We ran HSE06 on Cu2SiO3 (Cmc2_1) and found that its formation energy per atom is -1.59 eV atom⁻¹. We ran r2SCAN+U on Zn5O2(AsO4)2 (P-1) and found that its formation energy per atom is -1.60 eV atom⁻¹. We ran HSE06 on Nd3GaO6 (Cmc21) and found that its formation energy per atom is -3.14 eV atom⁻¹. We ran r2SCAN on AgBe2GaSe4 (I-42m) and found that its formation energy per atom is -0.68 eV atom⁻¹.